We ran GGA-PBEsol on a lone Nb adatom on stepped Rh(111) at the B step (triangular microfacet) (remark: the same calculation in r2SCAN+rVV10 missed its lab check on metal adatoms; one such structure, met by chance) and found that its adsorption energy from the free atom, once it has entered or rearranged the surface is -8.637 eV. We ran ωB97X-D3(BJ) on gaseous ScCp2H⁺ (doublet, rearranged, cation of: bis(cyclopentadienyl)hydridoscandium) and found that its ZPVE is 4.883 eV.